RuAl₂B₆ (R3̄m, #166); PBEsol; density of states within about 0.2 eV of the Fermi level: 0.435 states/eV per atom
SrYCoO4 (Cmmm), Amm2 order with 67% unlike pairs; LDA; net magnetic moment: 0.08 μB/atom